MoVSn<sub>2</sub>Se<sub>8</sub> (space group #10) by rev-vdW-DF2 => formation energy from the elements -0.39 eV per atom
CuTiS<sub>2</sub> (space group #166) by MACE-MPA-0 (machine-learned potential) => formation energy from the elements -0.89 eV per atom
In<sub>2</sub>Ga<sub>3</sub>PAs<sub>4</sub> (space group #160) by revTPSS (remark: doubtful: it includes the strain energy of another functional's geometry) => formation energy from the elements -0.23 eV per atom
Bi<sub>4</sub>Se<sub>3</sub>Te<sub>3</sub> (space group #12) by PET-OMAD-S (machine-learned potential) (remark: doubtful: it includes the strain energy of another functional's geometry) => formation energy from the elements -0.29 eV per atom
Nb<sub>2</sub>B (space group #164) by PBE (remark: doubtful: it includes the strain energy of another functional's geometry) => formation energy from the elements -0.31 eV per atom
InGaTe2 (space group R3m) by PBE+D3(BJ) => formation energy from the elements -0.27 eV per atom
Ga<sub>2</sub>Al<sub>4</sub>As<sub>3</sub>Sb<sub>3</sub> (space group #8) by PBE+D3(BJ) (remark: doubtful: it includes the strain energy of another functional's geometry) => formation energy from the elements -0.23 eV per atom
stannite Ag<sub>2</sub>ZnSnS<sub>4</sub> by SevenNet-0 (machine-learned potential) => formation energy from the elements -0.39 eV per atom